With PBEsol, we obtain for wz-AlN with a cation-site In concentration of 33.3% ((0001) layer under equibiaxial strain of +1%, one Al$_{32}$In$_{16}$N$_{48}$ special quasi-random cell, domain-wall-free polarity inversion through the h-BN-like layered structure) (remark: not checked against measurements) a ΔE$_{sw}$ (switching barrier) of 429.2 meV per formula unit, an energy of the switched state relative to the initial state, with the dopant sites unchanged of -0.2 meV per formula unit and a half the switched polarization along c of 121.0 μC/cm².
With HSE06 on r²SCAN+rVV10 geometries, we obtain for wz-AlN with a cation-site Sc concentration of 50% (zero stress, one Al$_{24}$Sc$_{24}$N$_{48}$ SQS supercell, coherent switching path through the planar layered-hexagonal structure) (remark: not checked against measurements) a ΔE$_{sw}$ (switching barrier) of 16.5 meV per formula unit.